At the r2SCAN meta-GGA level, NaGd2Al3Si2O12 (I41/acd) shows a V/N of 11 Å³/atom. At the r2SCAN meta-GGA level, M'-type GdTaO4 shows a calculated energy band gap of 4.5 eV. At the r2SCAN meta-GGA level, the barium ruthenium oxide Ba5Ru4O15 (R-3m) shows a V/N of 15 Å³/atom. According to a fit to the RPA's screening (on r2SCAN's bands), ScGeSe3 (P-31m) has a reciprocal screening length of 1.22 Å⁻¹. At the r2SCAN meta-GGA level, ThAgAsO (R-3m) shows a D_calc of 9.08 g/cc, an energy above the convex hull of competing phases of 119 meV per atom and an E_coh per atom of 5.54 eV/atom. At the r2SCAN meta-GGA level, the (1 3 1) facet of zirconium arsenide Zr3As (Cmcm) shows a work function of 3.5 eV. According to r2SCAN meta-GGA, MnFeOs2 intermetallic (Cmcm) has a formation enthalpy of 0.0 eV/atom. At the r2SCAN+rVV10 level, CaBeSi2S6 (P1) shows a D_calc of 2.43 g/cc, an energy above the convex hull of competing phases of 87 meV per atom and an E_coh per atom of 4.54 eV/atom. At the RPBE level, the (2 0 -1) facet of niobium iron arsenide NbFeAs4 (Cm) (slab: large) shows a RPBE adsorption energy of COOH of 0.12 eV. At the r2SCAN meta-GGA level, ThAu2TlAl intermetallic (P4/nmm) shows a magnetic moment of 0.0 μ_B/atom. According to r2SCAN meta-GGA, Cs8(N3)7(OH) (Pmm2) has a D_calc of 3.27 g/cc, an energy above the convex hull of competing phases of 16 meV per atom and an E_coh per atom of 3.88 eV/atom. At the HSE06 hybrid DFT level, MgZr2O5 (Cmcm) shows a magnetic moment of 0.0 μ_B/atom. According to r2SCAN meta-GGA, PdHf4As2Te4 (P2/m) has a magnetic moment of 0.0 μ_B/atom. At the r2SCAN+rVV10 level, Mg5Te4S (I-4m2) shows a bulk modulus of 42 GPa. At the r2SCAN+rVV10 level, Li2H3IO6(1 1 0) (P21/m) shows a surface energy per unit area of 0.6 J m⁻². At the r2SCAN meta-GGA level, α-BaTi(PO4)2 shows a bulk modulus of 70 GPa.